Simulation summary

We ran LDA on a neutral N vacancy (site 7 of 8) in ZrGe2Si3N8 [Pm] (42-atom cell, from the pure elements) (remark: doubtful: it includes the strain energy of another functional's geometry) and found that its defect formation enthalpy ΔH$_f$ is 3.9 eV.

When the neutral point defect $\mathrm{V_{Ba}}$ in orthorhombic Ba$_2$SnTiO$_6$ [Amm2, #38] (30-atom host supercell, chemical potentials taken from the elemental phases) is calculated with PBEsol (remark: doubtful), the defect formation enthalpy ΔH$_f$ is 9.2 eV.

When the neutral point defect $\mathrm{Ga_{Al}}$ in monoclinic InGa$_2$AlAs$_4$ [Pm, #6] (32-atom host supercell, chemical potentials taken from the elemental phases) is calculated with PBE (remark: doubtful), the defect formation enthalpy ΔH$_f$ is 0.3 eV.

When the neutral point defect $\mathrm{V_{Si}}$ (site 4 of 7) in monoclinic Ta$_2$W$_2$GeSi$_7$ [Cm, #8] (36-atom host supercell, chemical potentials taken from the elemental phases) is calculated with PBE (remark: doubtful: it includes the strain energy of another functional's geometry), the defect formation enthalpy ΔH$_f$ is 2.5 eV.

We ran r2SCAN+D3(BJ) on a neutral O vacancy (next to 1 Se and 2 V) in VSeO4 [P21/c] (48-atom cell, from the pure elements) (remark: doubtful: it includes the strain energy of another functional's geometry) and found that its defect formation enthalpy ΔH$_f$ is 3.8 eV.

We ran PBE on the neutral point defect $\mathrm{V_{Se}}$ (next to 2 Bi and 4 Sc) in a sheet of BiSc$_3$Se$_2$Te$_3$S (20-atom host supercell, chemical potentials taken from the elemental phases) and found that its defect formation enthalpy ΔH$_f$ is 3.0 eV.

When the neutral point defect $\mathrm{V_{Mo}}$ in hexagonal TaMoC$_2$ [P$\bar{6}$m2, #187] (36-atom host supercell, chemical potentials taken from the elemental phases) is calculated with PBE, the defect formation enthalpy ΔH$_f$ is 5.6 eV.

When the neutral point defect $\mathrm{V_{Sb}}$ in nisbite (nickel diantimonide) (in the nickel-rich limit, using a cell of 24 atoms) is calculated with PET-OMat-S (machine-learned potential), the defect formation enthalpy ΔH$_f$ is 1.4 eV.